Computed values

Be2TeSe [P-4m2] by r2SCAN => ordinary refractive index 2.509, index of refraction for c-polarized light 2.507
rhombohedral beryllium monosulfide [R3m, #160] by r2SCAN => ordinary refractive index 2.224, index of refraction for c-polarized light 2.227
orthorhombic ordered Mg₀.₅Zn₀.₅F₂ [Pnc2, #30] by r2SCAN => n_b 1.474 [measured: Mg0.5Zn0.5F2 (phase not stated): refractive index = 1.4 (single crystal, at 589 nm, in the basal plane)]
tetragonal cadmium germanium nitride [I4̄2d, #122] by r2SCAN => ordinary refractive index 2.512, index of refraction for c-polarized light 2.490